Q: What does r2SCAN+rVV10 give for Rb$_3$Se$_6$U$_2$Zr (space group #12)?
A: The energy of formation is -1.6 eV per atom.

Q: What does r²SCAN give for CrGa$_5$Ti$_6$ (space group #71)?
A: The energy of formation is -0.4 eV per atom.

Q: What does r²SCAN give for Ca$_3$RhSi$_3$ (space group #63)?
A: The energy of formation is -0.7 eV per atom.

Q: What does r²SCAN give for Ga$_3$La$_3$Pt (space group #12)?
A: The energy of formation is -0.8 eV per atom.

Q: What does r²SCAN give for Al$_3$Cu$_2$NiZr$_3$ (space group #189)?
A: The energy of formation is -0.6 eV per atom.

Q: What does r²SCAN give for Ga$_3$La$_2$Pt$_4$ (space group #64)?
A: The energy of formation is -1.0 eV per atom.

Task: estimate the r²SCAN result for Be$_2$H$_6$Sr (space group #12).
Answer: energy of formation -0.3 eV per atom

Task: estimate the r²SCAN result for O$_6$TaTeTl (space group #149).
Answer: energy of formation -1.8 eV per atom

Task: estimate the r2SCAN+rVV10 result for Cl$_4$I$_2$Tl$_2$Zr (space group #12).
Answer: energy of formation -1.5 eV per atom

Q: What does r2SCAN+U+rVV10 give for Br$_6$K$_3$V (space group #167)?
A: The energy of formation is -1.6 eV per atom.

Q: What does r2SCAN+rVV10 give for C16H16BrNO (space group P21)?
A: The energy of formation is -0.1 eV per atom.

Q: What does r²SCAN give for CeCsF$_6$ (space group #84)?
A: The energy of formation is -3.2 eV per atom.

Task: estimate the r²SCAN result for CsO$_6$PuRu (space group #2).
Answer: energy of formation -2.0 eV per atom

Q: What does r²SCAN give for Au$_2$Ca$_3$Sn$_4$ (space group #12)?
A: The energy of formation is -0.6 eV per atom.

Q: What does r²SCAN give for Na4Pd(PO4)2 (space group C2/m)?
A: The energy of formation is -2.1 eV per atom.

Task: estimate the r2SCAN+rVV10 result for C$_8$H$_{18}$N$_2$S (space group #2).
Answer: energy of formation -0.1 eV per atom